First-principles data

Crystal; System; Theory; Local spin population from Voronoi analysis [electrons]; d-orbital spin population in the atom's PAW sphere [electrons]
monoclinic HfO2; Sn–Cu defect pair (Sn_Hf–Cu_i), charge +2, spin 1/2, about C1 symmetry, nucleus: Hf with 7 O at 2.05 to 2.21 Å, 2.96 Å from the atom with the most spin; HSE; -0.003; -0.003